DFT results

2H-tungsten disulfide (space group P63/mmc), Ag_{i} center | HSE06 (remark: this charge state isn't settled) | r_min(Ag–S), charge state q = -1 2.52 Å
2H-molybdenum disulfide, Ag_{i} center | DD-RSH-CAM | r_min(Ag–S), charge state q = +1 2.54 Å | r_min(Ag–S), charge state q = 0 2.54 Å